DFT results

formula; space group; system; functional; formation energy per atom [eV atom⁻¹]
In1 Nb1 S4; P1, triclinic; treated as non-magnetic; r2SCAN+rVV10; -0.91